[BEEF-vdW] In2Ga3Sb5 in I-4m2: ΔE_f = -0.13 eV atom⁻¹
[HSE] Ga3AlN2P2 in P3m1: ΔE_f = -0.31 eV atom⁻¹
[TM] SnGe2SiO8 in Cmmm (remark: doubtful: it includes the strain energy of another functional's geometry): ΔE_f = -2.02 eV atom⁻¹
[LDA] AuCuY2 in Fm-3m: ΔE_f = -0.59 eV atom⁻¹
[optB88-vdW] SnCrMn2 in F-43m (remark: doubtful): ΔE_f = 0.27 eV atom⁻¹
[MS1] InBP2 in Pmc21: ΔE_f = -0.06 eV atom⁻¹
[PET-OMAD-S (machine-learned potential)] Ga3Ca2Si in Cm: ΔE_f = -0.49 eV atom⁻¹
[rev-vdW-DF2] BaGe2 in R-3m (remark: doubtful: it includes the strain energy of another functional's geometry): ΔE_f = -0.46 eV atom⁻¹